Simulation summary

HgZn₃Se₄ (space group No. 6)
functional: PET-OMat-S+D3(BJ) (machine-learned potential)
lowest zone-centre optic mode frequency (negative when imaginary): 19.19 cm⁻¹

ZnO, +1% uniaxial strain along [11-20]
functional: Tersoff (force field)
lowest zone-centre optic mode frequency (negative when imaginary): 129.1 cm⁻¹

PdGeAs (space group No. 216), on the lattice of NiGeAs
functional: MACE-MPA-0 (machine-learned potential)
lowest zone-centre optic mode frequency (negative when imaginary): 177.3 cm⁻¹

VRuSi (space group F-43m)
functional: DFT (PBEsol)
lowest zone-centre optic mode frequency (negative when imaginary): 209.2 cm⁻¹

Sr2ZrSnO6 (space group I4/m)
functional: MACE-MPA-0 (machine-learned potential)
lowest zone-centre optic mode frequency (negative when imaginary): -80.52 cm⁻¹

Ge2Sn9C (space group P3m1)
functional: GFN1-xTB (tight binding)
lowest zone-centre optic mode frequency (negative when imaginary): -249.8 cm⁻¹

Si2GeSn (space group P-4m2), -1% biaxial strain in the (110) plane
functional: GFN1-xTB (tight binding)
lowest zone-centre optic mode frequency (negative when imaginary): 31.61 cm⁻¹

HgCdS₂ (space group No. 156), -3.6% biaxial strain in the (10-10) plane
functional: DFT (PBE)
lowest zone-centre optic mode frequency (negative when imaginary): 29.27 cm⁻¹

GaIn₃Se₄ (space group No. 8), +3.6% uniaxial strain along [010]
functional: PET-OMat-S+D3(BJ) (machine-learned potential)
lowest zone-centre optic mode frequency (negative when imaginary): 38.77 cm⁻¹

FeSi-type RuSi (space group No. 198)
functional: DFT (PBEsol)
lowest zone-centre optic mode frequency (negative when imaginary): 162.8 cm⁻¹

alpha-quartz SiO₂ (space group No. 154), +3% uniaxial strain along [1-100], other dimensions held
functional: CHGNet 0.3.0+D3(BJ) (machine-learned potential)
lowest zone-centre optic mode frequency (negative when imaginary): 107.9 cm⁻¹

TaLi₂PO₆ (space group No. 83)
functional: PET-OMat-S (machine-learned potential)
lowest zone-centre optic mode frequency (negative when imaginary): -532.1 cm⁻¹